DFT results

r²SCAN+rVV10 gives the band of the rock of CH3 bonded to Al and Ru (the lower in wavenumber of 2 such; one mode per cell) at the reacting site after the step AlMe3 → AlMe2* + Me* on Ru(0001) with 0.25 ML of O in hcp hollows, (2×2) (slab model with a cell area of 1.0 nm²) (remark: not checked against measurements; the product may have lower forms) an absolute IR intensity A per cell (E-field perpendicular to the surface) of 13 km/mol. r2SCAN predicts that an O atom (bonded to 4 Zn; 3.11 Å from the defect) at an O vacancy holding two H (charge +2; as one H on metal and a hydroxyl; the missing O was bonded to 4 Zn; nearest metals Zn at 1.9 Å, Zn at 2.0 Å, Zn at 2.4 Å, Zn at 2.7 Å and Zn at 3.5 Å) in amorphous Ga-Zn oxide (Ga:Zn = 1:5) (remark: such values missed their lab check; a learned potential made the glass; the sign means little, as η is near 1) has a NQCC C_Q for ¹⁷O of 1.38 MHz and an EFG tensor asymmetry of 0.99. LAK on r²SCAN geometries predicts that an O atom (bonded to 1 In and 2 Ga; 2.81 Å from the defect) at an O vacancy with one H 2.8 Å away (charge -1; as H on metal; the missing O was bonded to 2 Ga and 2 Zn; the metals nearest to the vacant site are Ga at 1.5 Å, Ga at 1.6 Å, Zn at 2.5 Å, Zn at 2.8 Å and Ga at 3.6 Å) in low-density a-InGaZnO4 (ρ = 5.24 g/cm³) (remark: such values missed their lab check; a learned potential made the glass; metals trap two of the electrons, and in HSE06 such forms are almost never as stable as charge +1) has a NQCC C_Q for ¹⁷O of 4.13 MHz. ωB97M-V/SMD//B3LYP-D4 predicts that the aqueous-phase hydrolysis of the Zr-O linkage by H3O⁺ in the Zr(OH)3-OZr(OH)3 cluster representing ZrO2 (microsolvated with 1 extra H2O, 1 mol·L⁻¹ etchant, hydrolysis mechanism) (remark: this method missed its lab check; a structure keeps a stray imaginary mode; includes the metal's uptake of water; the metal may hold too few waters; with so few waters the separated reactants lie too high, so the etchant seems too reactive; forms with a further bridge, which can be much lower, were left out) has a free energy of the pre-reaction complex with respect to the isolated reactants at 25 °C of -79.0 kJ/mol. r²SCAN-D4/SMD//B3LYP-D4 gives the aqueous cleavage of the In-O bond of InF2(H2O)-OIn(OH)2(H2O) (a cluster model of In2O3) by OH⁻ (3 further explicit waters, etchant at 1 mol/L, hydrolysis) (remark: this method missed its lab check; the change with temperature is unreliable; the metal has fewer neighbors than in many solids, so may react far more easily than its film; the metal may hold too few waters; ωB97M-V's barriers on metals are below measured ones; forms with a further bridge, which can be much lower, were left out) a common logarithm of the transition-state theory (TST) rate per bond per second in 1 molar etchant at 80 °C of 8.5. PBEsol gives O on N's site next to interstitial H in h-BN (space group P63/mmc) (at the measured lattice, charge +1, Cs symmetry, local vibrational mode: the only one, mainly a stretch of B-H) a harmonic frequency calculated in the 96-atom host supercell with one k-point of 1694 cm⁻¹. DD-PBE0 on HSE06 geometries gives a lanthanum atom occupying a hafnium lattice site neighboring a niobium atom occupying a hafnium lattice site in monoclinic HfO2 (charge -1, spin 1/2, about C1 symmetry, nucleus: La with 7 O at 2.25 to 2.44 Å, part of the defect, 3.34 Å from the atom with the most spin) (remark: hardly checked against measurements for such a metal; the isotropic part lacks core polarization) an isotropic HFCC for lanthanum-139 of 1.93 MHz and an anisotropic HF constant b of ¹³⁹La (defined by A∥ = a + 2b) of 0.52 MHz. r2SCAN predicts that an O atom (bonded to 1 In and 2 Ga; 3.91 Å from the defect) at interstitial H (charge +1; as a hydroxyl; nearest metals Ga at 2.5 Å, Ga at 2.6 Å, In at 2.7 Å, Ga at 3.2 Å and Ga at 3.4 Å) in amorphous InGaO_x (In/Ga = 1/5) (remark: such values missed their lab check; a learned potential made the glass; includes a lasting rearrangement of the glass) has a NQCC C_Q for ¹⁷O of 4.58 MHz and an EFG tensor asymmetry of 0.37.